DFT results

BaMoO4 (I41/amd) by DFT (r2SCAN) -> average phonon frequency of the Ba atoms 103 1/cm, average phonon frequency of the Mo atoms 292 1/cm, average phonon frequency of the O atoms 408 1/cm